TiNbSe4 (space group C2/m) by r2SCAN+rVV10 => elastic constant (C46) -17.6 GPa
RbZn(HSeO3)2Br (space group P2/c, monoclinic) by r²SCAN => elastic constant (C11) 47.1 GPa, elastic constant (C12) 15.5 GPa, elastic constant (C13) 19.5 GPa, elastic constant (C22) 27.8 GPa, elastic constant (C23) 17.7 GPa, elastic constant (C33) 85.4 GPa